Computed values

gaseous NiCl2(NH3) by ωB97M(2)//PBE0-D3(BJ) -> energy of the BS singlet above the triplet 27.5 kJ/mol
gaseous ReF5 by ωB97M-V//PBE0-D3(BJ) -> energy of the BS singlet above the triplet 35.3 kJ/mol